First-principles data

When three-coordinate fluorine with a neighboring aluminum atom in polar-phase HfO₂ at a relative chemical potential Δμ(O) of −3.3 eV is calculated with r2SCAN (Freysoldt) (remark: Fermi level 2 eV below the conduction edge), the formation energy is -0.0380 eV.